Computed values

Calculations on InAu<sub>6</sub>Sc<sub>2</sub>(100) surface (space group C2/m, #12) (8.7 Å thick layer) with DFT (r2SCAN) yield an electronic DOS in a window of about ±0.2 eV centered on the Fermi energy of 0.372 states/eV per atom.

Calculations on neutral interstitial boron in ZnCa<sub>3</sub> (space group Cmcm, #63) (24-atom supercell, Ca-rich conditions) with DFT (r2SCAN) (remark: doubtful) yield an energy of formation of 0.84 eV.